First-principles data

Calculations on a free-standing ZrO2 slab (parent phase: tetragonal P42/nmc, orientation: (112), cation layers: 8) (indexing cell 3.6 Å × 3.6 Å × 5.2 Å, H2O uptake of 3 per 37 Å² per side) with r2SCAN+rVV10 (remark: this method missed its lab check; it may have no barrier to the lower form; only metastable) yield a surface energy (mean of both faces, relative to the crystal and free H2O at 0 K) of -0.2 J/m² and an energy change from the bare film (per H2O taken up, negative if favorable) of -1.634 eV.
Calculations on a free-standing (100) film of 8 cation layers cut from tetragonal (P42/nmc) Hf0.5Zr0.5O2 (indexed on a 3.6 × 3.6 × 5.2 Å cell, Hf and Zr in alternate planes, at +3% biaxial strain, bare) with r2SCAN+rVV10 (remark: not checked against measurements; it may have no barrier to the lower form; only metastable) yield a surface energy (mean of both faces, relative to the equally strained crystal) of 2.0 J/m², an energy relative to the bulk monoclinic (P21/c) phase without strain of 738.1 meV per cation, an energy above the lowest structure found for this film of 104 meV per cation and a magnitude of the difference between its faces' vacuum levels of 0.00 eV.
With PBEsol on r2SCAN+rVV10 geometries, we obtain for an isolated slab with 6 metal-atom layers built from bulk antipolar Pbca HfO2 in the (010) orientation (orientation given in the axes of a 10.0 × 5.2 × 5.0 Å cell, both faces clean) (remark: not checked against measurements) a surface energy (mean of both faces) of 1.8 J/m², an energy relative to the bulk monoclinic (P21/c) phase of 516.4 meV per cation, an energy of the crystal that it was cut from relative to the bulk monoclinic (P21/c) phase of 42.3 meV per cation and a magnitude of the difference between its faces' vacuum levels of 0.00 eV.